pristine W(110), reaction SiH2I2 → SiH2I* + I* at a full inhibitor layer of (dimethylamino)trimethylsilane (bound by SiMe3(NMe2) → SiC5H14N* + ½ H2; 2.0 per nm²), 1.48 nm² cell, gas at 10 Pa by transition-state theory on rev-vdW-DF2//r2SCAN+rVV10 (remark: not checked against measurements; from a constrained structure, not a true saddle; other bonds change too; the inhibitors move aside, over an unknown barrier; the top may be a constrained point on the way into the layer; with estimated vibrations) -> common logarithm of the net per-site reaction rate in s⁻¹ at 250 °C, competition from other reactions ignored -5.1, common logarithm of the net per-site reaction rate in s⁻¹ at 400 °C, competition from other reactions ignored -4.2, common logarithm of the net per-site reaction rate in s⁻¹ at 550 °C, competition from other reactions ignored -3.5
bare Mo(110), reaction C2H3O* → CH3* + CO* at a full inhibitor layer of acetic acid (bound by AcOH → C2H3O* + O* + ½ H2; 3.9 per nm²), 1.54 nm² cell by transition-state theory on rev-vdW-DF2//r2SCAN+rVV10 (remark: r2SCAN+rVV10 missed its lab check on layers' densities and losses; faster ways of decomposing weren't searched; the product can fall back, so it assumes a further step that takes 1 s; the products may lie far above their lowest places) -> common logarithm of the net per-site reaction rate in s⁻¹ at 150 °C, competition from other reactions ignored -12.2, common logarithm of the net per-site reaction rate in s⁻¹ at 250 °C, competition from other reactions ignored -9.9, common logarithm of the net per-site reaction rate in s⁻¹ at 350 °C, competition from other reactions ignored -8.3, common logarithm of the net per-site reaction rate in s⁻¹ at 450 °C, competition from other reactions ignored -7.1
a-Si3N4 with an areal density of 4.3 per nm² for NH2 and 4.3 per nm² for NH, reaction CHO2* + H2 → HCOOH + H* at a full inhibitor layer of HCOOH (bound by HCOOH + NH2* → CHO2* + NH3; 4.3 per nm²), 1.16 nm² cell, gas at 10 Pa by transition-state theory on optB88-vdW//r2SCAN+rVV10 (remark: r2SCAN+rVV10 missed its lab check on layers' densities and losses; its edge-sharing tetrahedra may be unusually reactive; one patch of a glass that a learned potential made; the loss may only thin the layer; the slab has a lower form) -> common logarithm of the net per-site reaction rate in s⁻¹ at 150 °C, competition from other reactions ignored -21.1, common logarithm of the net per-site reaction rate in s⁻¹ at 250 °C, competition from other reactions ignored -16.6, common logarithm of the net per-site reaction rate in s⁻¹ at 350 °C, competition from other reactions ignored -13.5, common logarithm of the net per-site reaction rate in s⁻¹ at 450 °C, competition from other reactions ignored -11.3
amorphous HfO2 with 6.7×10¹⁴ OH/cm², reaction O-H* + HfCp(NMe2)3 → O-Hf(C5H5)(NMe2)2* + HNMe2 (HfCp(NMe2)3 = (cyclopentadienyl)tris(dimethylamido)hafnium) at a full inhibitor layer of pivalic acid (bound by tBuCOOH + OH* → C5H9O2* + H2O; 3.3 per nm²), less one molecule per cell,, 1.19 nm² cell, gas at 10 Pa by transition-state theory on HSE06-D3(BJ)//r2SCAN+rVV10 (remark: not checked against measurements; one patch of a glass that a learned potential made; with estimated vibrations) -> common logarithm of the net per-site reaction rate in s⁻¹ at 150 °C, competition from other reactions ignored -21.4, common logarithm of the net per-site reaction rate in s⁻¹ at 250 °C, competition from other reactions ignored -18.7, common logarithm of the net per-site reaction rate in s⁻¹ at 350 °C, competition from other reactions ignored -16.8
clean C54-TiSi2(001), reaction Ru(dmbd)(CO)3 → C9H9O3Ru* + H* (by C-H scission; Ru(dmbd)(CO)3 = tricarbonyl(2,3-dimethylbutadiene)ruthenium), 1.57 nm² cell, gas at 10 Pa by transition-state theory on rev-vdW-DF2//r2SCAN+rVV10 (remark: this method missed its lab check on sticking probabilities; assumes that the H is carried off; other bonds change too; the slab has a lower form) -> common logarithm of the net per-site reaction rate in s⁻¹ at 150 °C, competition from other reactions ignored 0.0, common logarithm of the net per-site reaction rate in s⁻¹ at 250 °C, competition from other reactions ignored 2.2, common logarithm of the net per-site reaction rate in s⁻¹ at 350 °C, competition from other reactions ignored 3.6, common logarithm of the net per-site reaction rate in s⁻¹ at 450 °C, competition from other reactions ignored 4.0
amorphous SiO2 with 4.1 OH per nm², reaction MoF6 → MoF5* + F* at a full inhibitor layer of trimethoxy(propyl)silane (bound by Si(nPr)(OMe)3 + H* → SiC5H13O2* + CH4O; 2.8 per nm²), 1.45 nm² cell, gas at 10 Pa by transition-state theory on rev-vdW-DF2//r2SCAN+rVV10 (remark: not checked against measurements; an inhibitor lifts off the surface, over an unknown barrier; an unconfirmed saddle; includes a rearrangement of the surface; one patch of a glass that a learned potential made; the product can fall back, so it assumes a further step that takes 1 s; the slab has a lower form; with estimated vibrations) -> common logarithm of the net per-site reaction rate in s⁻¹ at 250 °C, competition from other reactions ignored -16.9, common logarithm of the net per-site reaction rate in s⁻¹ at 400 °C, competition from other reactions ignored -15.9, common logarithm of the net per-site reaction rate in s⁻¹ at 550 °C, competition from other reactions ignored -15.2
bare Cu(111), reaction Hf(OtBu)4 → C16H35HfO4* + H* (by C-H scission; Hf(OtBu)4 = tetrakis(tert-butoxo)hafnium) at a full inhibitor layer of pyridine (bound by pyridine → C5H4N* + ½ H2; 4.7 per nm²), 1.48 nm² cell, gas at 10 Pa by transition-state theory on optB88-vdW//r2SCAN+rVV10 (remark: not checked against measurements; a higher saddle may lie on the way; assumes that the H is carried off; the inhibitors move aside, over an unknown barrier; with estimated vibrations) -> common logarithm of the net per-site reaction rate in s⁻¹ at 150 °C, competition from other reactions ignored -30.3, common logarithm of the net per-site reaction rate in s⁻¹ at 250 °C, competition from other reactions ignored -25.6, common logarithm of the net per-site reaction rate in s⁻¹ at 350 °C, competition from other reactions ignored -22.3
pristine Pt(111), reaction [C6H6N]H* + Hf(NMe2)4 → [C6H6N]Hf(NMe2)3* + HNMe2 (Hf(NMe2)4 = tetrakis(dimethylamido)hafnium) at a full inhibitor layer of aniline (bound by aniline → aniline*; 1.8 per nm²), 1.67 nm² cell, gas at 10 Pa by transition-state theory on optB88-vdW//r2SCAN+rVV10 (remark: not checked against measurements; with estimated vibrations) -> common logarithm of the net per-site reaction rate in s⁻¹ at 150 °C, competition from other reactions ignored 1.9, common logarithm of the net per-site reaction rate in s⁻¹ at 250 °C, competition from other reactions ignored 0.4, common logarithm of the net per-site reaction rate in s⁻¹ at 350 °C, competition from other reactions ignored -0.6
amorphous Si2N2O with 1.7 NH2, 3.4 OH and 3.4 NH per nm², reaction MoF6 → MoF5* + F* (opening one of the surface's Si-N bonds), 1.18 nm² cell, gas at 10 Pa by transition-state theory on r2SCAN+rVV10 (remark: this method missed its lab check on sticking probabilities; a higher saddle may lie on the way; includes a surface proton's move; its edge-sharing tetrahedra may be unusually reactive; one patch of a glass that a learned potential made; the slab has a lower form; with estimated vibrations) -> common logarithm of the net per-site reaction rate in s⁻¹ at 150 °C, competition from other reactions ignored -5.3, common logarithm of the net per-site reaction rate in s⁻¹ at 250 °C, competition from other reactions ignored -4.4, common logarithm of the net per-site reaction rate in s⁻¹ at 350 °C, competition from other reactions ignored -4.0, common logarithm of the net per-site reaction rate in s⁻¹ at 450 °C, competition from other reactions ignored -3.9
pristine Ru(0001), reaction Si(nPr)(OMe)3 → C6H15O3Si* + H* (by C-H scission; Si(nPr)(OMe)3 = trimethoxy(propyl)silane), 1.01 nm² cell, gas at 10 Pa by transition-state theory on optB88-vdW//r2SCAN+rVV10 (remark: r2SCAN+rVV10 missed its lab check on sticking probabilities; assumes that the H is carried off; with estimated vibrations) -> common logarithm of the net per-site reaction rate in s⁻¹ at 150 °C, competition from other reactions ignored 4.2, common logarithm of the net per-site reaction rate in s⁻¹ at 250 °C, competition from other reactions ignored 4.1, common logarithm of the net per-site reaction rate in s⁻¹ at 350 °C, competition from other reactions ignored 3.0, common logarithm of the net per-site reaction rate in s⁻¹ at 450 °C, competition from other reactions ignored 1.9
amorphous InGaZnO4 with 6.9×10¹⁴ OH/cm², reaction [C6H6N]* + HfCl4 → Cl* + [C6H6N]HfCl3 at a full inhibitor layer of aniline (bound by aniline + OH* → C6H6N* + H2O; 4.3 per nm²), 1.16 nm² cell, gas at 10 Pa by transition-state theory on HSE06-D3(BJ)//r2SCAN+rVV10 (remark: not checked against measurements; one patch of a glass that a learned potential made; the slab has a lower form; with estimated vibrations) -> common logarithm of the net per-site reaction rate in s⁻¹ at 150 °C, competition from other reactions ignored -9.4, common logarithm of the net per-site reaction rate in s⁻¹ at 250 °C, competition from other reactions ignored -7.8, common logarithm of the net per-site reaction rate in s⁻¹ at 350 °C, competition from other reactions ignored -6.7
amorphous WO3 with 4.1 OH per nm² (a model of tungsten's native oxide), reaction Ru(dmbd)(CO)3 → Ru(dmbd)(CO)2* + CO (Ru(dmbd)(CO)3 = tricarbonyl(2,3-dimethylbutadiene)ruthenium), 1.46 nm² cell, gas at 10 Pa by transition-state theory on optB88-vdW//r2SCAN+rVV10 (remark: r2SCAN+rVV10 missed its lab check on sticking probabilities; a lower path may exist; one patch of a glass that a learned potential made) -> common logarithm of the net per-site reaction rate in s⁻¹ at 150 °C, competition from other reactions ignored -8.1, common logarithm of the net per-site reaction rate in s⁻¹ at 250 °C, competition from other reactions ignored -6.8, common logarithm of the net per-site reaction rate in s⁻¹ at 350 °C, competition from other reactions ignored -5.8, common logarithm of the net per-site reaction rate in s⁻¹ at 450 °C, competition from other reactions ignored -5.1
Si(100)-(2×1) with H-Si-Si-H surface dimers (one H per dimer atom), reaction SiH4 → SiH3* + H* (opening one of the surface's Si-Si bonds), 1.18 nm² cell, gas at 10 Pa by transition-state theory on r2SCAN+rVV10 (remark: this method missed its lab check on sticking probabilities) -> common logarithm of the net per-site reaction rate in s⁻¹ at 150 °C, competition from other reactions ignored -23.6, common logarithm of the net per-site reaction rate in s⁻¹ at 250 °C, competition from other reactions ignored -18.6, common logarithm of the net per-site reaction rate in s⁻¹ at 350 °C, competition from other reactions ignored -15.2, common logarithm of the net per-site reaction rate in s⁻¹ at 450 °C, competition from other reactions ignored -12.7
bare TiC(100), reaction SiMe3(NMe2) → SiMe3* + NMe2* (SiMe3(NMe2) = (dimethylamino)trimethylsilane), 1.21 nm² cell, gas at 10 Pa by transition-state theory on rev-vdW-DF2//r2SCAN+rVV10 (remark: this method missed its lab check on sticking probabilities; the product can fall back, so it assumes a further step that takes 1 s) -> common logarithm of the net per-site reaction rate in s⁻¹ at 150 °C, competition from other reactions ignored -10.4, common logarithm of the net per-site reaction rate in s⁻¹ at 250 °C, competition from other reactions ignored -9.2, common logarithm of the net per-site reaction rate in s⁻¹ at 350 °C, competition from other reactions ignored -9.2, common logarithm of the net per-site reaction rate in s⁻¹ at 450 °C, competition from other reactions ignored -10.0
TiN(111), with a full layer of O in the places of the next N, and H on one O in three, reaction O-H* + Hf(NO3)4 → O-Hf(NO3)3* + HNO3, 0.93 nm² cell, gas at 10 Pa by transition-state theory on rev-vdW-DF2//r2SCAN+rVV10 (remark: this method missed its lab check on sticking probabilities; a lower path may exist; includes a rearrangement of the surface) -> common logarithm of the net per-site reaction rate in s⁻¹ at 150 °C, competition from other reactions ignored -1.1, common logarithm of the net per-site reaction rate in s⁻¹ at 250 °C, competition from other reactions ignored -0.3, common logarithm of the net per-site reaction rate in s⁻¹ at 350 °C, competition from other reactions ignored -0.7, common logarithm of the net per-site reaction rate in s⁻¹ at 450 °C, competition from other reactions ignored -0.9
native cobalt oxide, modelled as wurtzite CoO(0001) with 5.7 bridging OH/nm², reaction O-H* + HfCp(OMe)3 → O-Hf(OMe)3* + CpH (HfCp(OMe)3 = (cyclopentadienyl)trimethoxohafnium), 1.40 nm² cell, gas at 10 Pa by transition-state theory on rev-vdW-DF2//r2SCAN+rVV10 (remark: this method missed its lab check on sticking probabilities; includes a rearrangement of the surface; other bonds change too; this method nearly closes the oxide's gap; with estimated vibrations) -> common logarithm of the net per-site reaction rate in s⁻¹ at 150 °C, competition from other reactions ignored 4.1, common logarithm of the net per-site reaction rate in s⁻¹ at 250 °C, competition from other reactions ignored 4.1, common logarithm of the net per-site reaction rate in s⁻¹ at 350 °C, competition from other reactions ignored 4.0, common logarithm of the net per-site reaction rate in s⁻¹ at 450 °C, competition from other reactions ignored 3.3